Crystal & Space group & Case & Method & Remark & Result \\
\hline
Ag$_{8}$Cu$_{4}$Al$_{15}$In & R3m & - & DFT (PBEsol) & - & density of states within about 0.4 eV of the Fermi energy 0.344 states/eV per atom \\
TiSi3TaC5 & P3m1 & Mo substituting for Ta, 1 in 4 & r²SCAN+SOC & - & density of states within about 0.4 eV of the Fermi energy 0.178 states/eV per atom \\
B20 PtAl & - & point defect Si$_\text{Pt}$, Si doping level: 6.25% & optB88-vdW & - & density of states within about 0.4 eV of the Fermi energy 0.221 states/eV per atom \\
Sc$_{6}$CoTe$_{2}$ & P$\bar{6}$2m & neutral point defect Co$_\text{i}$, 27-atom supercell & hybrid DFT (HSE06) & - & density of states within about 0.4 eV of the Fermi energy 0.561 states/eV per atom \\
Mg$_{14}$MnGa & P$\bar{6}$m2 & neutral point defect N$_\text{i}$, 48-atom supercell & r²SCAN+rVV10 & - & density of states within about 0.4 eV of the Fermi energy 0.378 states/eV per atom; spin polarization near E$_{F}$ -13.63 %; largest atomic spin magnetic moment 4.384 Bohr magnetons \\
BaNi3Zn2 & P6/mmm & Ga substituting for Zn, 16.7% Ga & DFT (PBEsol) & - & density of states within about 0.4 eV of the Fermi energy 0.486 states/eV per atom \\
Ta2Sn3Se10 & P-1 & - & HISS & - & density of states within about 0.4 eV of the Fermi energy 0.161 states/eV per atom \\
Ta$_{2}$Ru$_{3}$Pd$_{3}$ & Pmmm & - & DFT (r2SCAN) & - & density of states within about 0.4 eV of the Fermi energy 0.675 states/eV per atom \\
Ti$_{2}$Nb$_{8}$Ge$_{3}$Si$_{3}$ & P1 & - & DFT (r2SCAN) & - & density of states within about 0.4 eV of the Fermi energy 0.621 states/eV per atom \\
Y$_{3}$WO$_{7}$ & C222$_{1}$ & - & DFT (PBEsol) & - & density of states within about 0.4 eV of the Fermi energy 0.268 states/eV per atom \\
HfRhPdSn & F$\bar{4}$3m & neutral point defect V$_\text{Hf}$, 32-atom supercell & HISS & - & density of states within about 0.4 eV of the Fermi energy 0.433 states/eV per atom \\
LaRh$_{2}$CoB & P2/m & point defect Fe$_\text{Co}$, 1-in-6 replacement & DFT (PBEsol) & - & density of states within about 0.4 eV of the Fermi energy 0.640 states/eV per atom; spin polarization near E$_{F}$ -51.81 %; net spin magnetization integrated over the cell 5.564 Bohr magnetons; largest atomic spin magnetic moment 1.953 Bohr magnetons \\
YRuIn$_{5}$ & P4/mmm & neutral point defect Y$_\text{i}$, 28-atom supercell & DFT (PBEsol) & - & density of states within about 0.4 eV of the Fermi energy 0.412 states/eV per atom \\
Mo$_{7}$Cr & R$\bar{3}$m & neutral point defect V$_\text{Mo}$ (site 1 of 3), 32-atom supercell & mBEEF & - & density of states within about 0.4 eV of the Fermi energy 0.662 states/eV per atom \\
RhPt4 & R-3m & - & DFT (PBEsol) & - & density of states within about 0.4 eV of the Fermi energy 1.531 states/eV per atom \\
Co$_{9}$B$_{2}$Ge$_{4}$ & I$\bar{4}$2m & neutral point defect V$_\text{B}$, 30-atom supercell & r²SCAN+rVV10 & - & density of states within about 0.4 eV of the Fermi energy 0.648 states/eV per atom; spin polarization near E$_{F}$ -41.54 %; net spin magnetization integrated over the cell 17.4 Bohr magnetons; largest atomic spin magnetic moment 1.354 Bohr magnetons \\
φ-AgIn$_{2}$ & - & - & DFT (LDA) & doubtful & density of states within about 0.4 eV of the Fermi energy 0.363 states/eV per atom \\
TiPt$_{8}$ & I4/mmm & - & DFT (r2SCAN) & - & density of states within about 0.4 eV of the Fermi energy 0.799 states/eV per atom \\
Nb$_{4}$Co$_{3}$ & P6/mmm & - & DFT (PBEsol) & - & density of states within about 0.4 eV of the Fermi energy 1.086 states/eV per atom; shear modulus (VRH average) 115.0 GPa; modulus of elasticity (Hill average) 294.9 GPa; single-crystal elastic constant C11 415.7 GPa; single-crystal elastic constant C12 136.2 GPa; single-crystal elastic constant C13 124.0 GPa \\
V$_{4}$GeSiN$_{2}$ & P$\bar{6}$m2 & - & hybrid DFT (HSE06) & doubtful: the k-mesh, or the interpolation on it, may be too coarse & density of states within about 0.4 eV of the Fermi energy 0.578 states/eV per atom \\
La$_{2}$Ni$_{3}$Ga$_{2}$ & P2$_{1}$/m & point defect Sn$_\text{Ga}$, 1-in-8 replacement & MS-PBEl & - & density of states within about 0.4 eV of the Fermi energy 0.663 states/eV per atom \\
Sc$_{3}$AgAl$_{3}$Ge$_{2}$ & P31m & neutral point defect Sc$_\text{Al}$, 27-atom supercell & DFT (r2SCAN) & - & density of states within about 0.4 eV of the Fermi energy 0.531 states/eV per atom \\
TaNbW$_{2}$Se$_{8}$ & P3m1 & - & rVV10 & - & density of states within about 0.4 eV of the Fermi energy 0.404 states/eV per atom \\
Cr3Si-type V$_{3}$Ge & - & point defect W$_\text{V}$, 1-in-24 replacement & rev-vdW-DF2 & - & density of states within about 0.4 eV of the Fermi energy 1.246 states/eV per atom \\